First-principles data

| formula | symmetry | method | net spin moment [μ_B/atom] |
|---|---|---|---|
| K4CdAs2 | R-3m | HSE06+D3 | 0.00 |